formula; case; functional; remark; result
O interstitial at the asymmetric Σ17 (1 -5 5)/(-7 -1 1) grain boundary in bcc Mo (misorientation 61.9°); site at rank 1 of 60 in descending stability according to a machine-learned interatomic potential, solute atoms per area 0.71 nm⁻²; PBEsol; "not checked against measurements; the solute changed the boundary's structure"; impurity segregation energy from the most stable site in the molybdenum bulk (negative if the impurity is bound) -2.41 eV
an adatom of Ni on free-standing monolayer 2H-WS2; -; rev-vdW-DF2; -; q at EF = E_VBM + Eg/2 0.00 e
isolated slab with 8 metal-atom layers built from bulk P21/c ZrO2 in the (110) orientation; each face losing 1 O per 39 Å² and gaining 2 Cl for every O lost; r2SCAN+rVV10; "not checked against measurements; the k-mesh can miss a band edge"; E_vac − E_CBM(bulk) averaged over both faces 4.65 eV
the reaction SiHF2* → SiHF* + F* on Si-terminated PtSi(011) (axes b < a < c); -; RPBE//rev-vdW-DF2; -; forward activation barrier from the adsorbed reactant 0.86 eV
HfO2(-111) (monoclinic, hydroxylated, 2.3 terminal OH nm⁻² + 2.3 bridging OH nm⁻²); "Hf atom (in C6H15HfN2; bonded to 2 N and C, and to 2 O of the surface) of the adsorbed product of the step O-Hf(NEtMe)3* → O-Hf(NEtMe)(NMeCHMe)* + HNEtMe (earlier: Hf(NEtMe)4 binds at O-H and loses NEtMe as HNEtMe), adsorbate coverage of 0.76 per nm²"; r2SCAN+rVV10; the product may have lower forms; "smallest bond length d(Hf–N) 2.15 Å; longest Hf–N bond length 2.16 Å; Hf–C bond length 2.22 Å; minimum Hf–O bond distance to the substrate 1.92 Å; max. Hf-O bond length (adsorbate-substrate) 2.06 Å; vertical distance above the highest heavy atom of the adsorbate-free surface 0.7 Å"
disordered RuO2 layer on Ru(0001), with 3.8 OH per nm² (a model of ruthenium's native oxide); "reaction SiMe3(NMe2) → SiC5H15N(H)* (in which the surface's O-H bond parts, with what it took from the surface in brackets; SiMe3(NMe2) = (dimethylamino)trimethylsilane), 1.57 nm² cell, gas at 10 Pa"; transition-state theory on optB88-vdW//r2SCAN+rVV10; "r2SCAN+rVV10 missed its lab check on sticking probabilities; includes a change of the surface's moments; includes a rearrangement of the surface; its electronic state is in doubt; no saddle was found; one patch of a glass that a learned potential made; the product can fall back, so it assumes a further step that takes 1 s"; "log10 of the net turnover frequency in s⁻¹ at 150 °C, neglecting competing reactions 2.9; log10 of the net turnover frequency in s⁻¹ at 250 °C, neglecting competing reactions 0.3; log10 of the net turnover frequency in s⁻¹ at 350 °C, neglecting competing reactions -1.9; log10 of the net turnover frequency in s⁻¹ at 450 °C, neglecting competing reactions -3.5"
amorphous MoO3 with 4.1 OH per nm² (a model of molybdenum's native oxide); "reaction O-H* + Ru(tmm)(CO)3 → O-Ru(CO)3(tmm·H)* (Ru(tmm)(CO)3 = tricarbonyl(trimethylenemethane)ruthenium) at a full inhibitor layer of 3-hexyne (bound by hexyne + H* → C6H11*; 2.7 per nm²), 1.46 nm² cell"; optB88-vdW//r2SCAN+rVV10; "not checked against measurements; one patch of a glass that a learned potential made"; adsorbed-product state energy with respect to the isolated reactants 0.22 eV
α-cristobalite SiO2(101) with an initial single-silanol density of 4.9 nm⁻², following HF adsorption at 4.9 nm⁻²; reaction HF(g) → HF(surface, split or whole), 1.63 nm² slab cell; (RPA+rSE)@PBEsol//r2SCAN+rVV10; not checked against measurements; cumulative average reaction energy up to this coverage, starting from zero -0.85 eV